When the Σ11(332)[11̄0] symmetric tilt boundary of an fcc Ag bicrystal is calculated with DFT-r2SCAN, the shortest Ag-Ag distance is 2.71 Å.